Sr2BeO3 (Cmce) by r2SCAN meta-GGA → bulk modulus B0 107 GPa
NaBaAlH₆ (P2₁/c) by r2SCAN meta-GGA → bulk modulus B0 30 GPa
Sc2SnS (R-3m) by r²SCAN+rVV10 → bulk modulus B0 88 GPa
FeVTe₂ (P3̄m1) by r2SCAN meta-GGA → bulk modulus B0 63 GPa
lithium zirconium nitride (Li₂ZrN₂) (P3̄m1) by r²SCAN+rVV10 → bulk modulus B0 146 GPa
Sn4SbTe3 (I4/mmm) by r²SCAN+rVV10 → bulk modulus B0 49 GPa
FeNi (Fd3̄m) by r2SCAN meta-GGA → bulk modulus B0 190 GPa
Sc2Sn3O9 (P63/mcm) by r2SCAN meta-GGA → bulk modulus B0 146 GPa
Pr₂Co₂I (P6₃/mmc) by r2SCAN meta-GGA → bulk modulus B0 55 GPa
AgCd2AlS4 (I-42m) by r²SCAN+rVV10 → bulk modulus B0 67 GPa
TaTe₃ (Cmcm) by r²SCAN+D4 → bulk modulus B0 38 GPa
AlGeO₂ (R3̄m) by r2SCAN meta-GGA → bulk modulus B0 163 GPa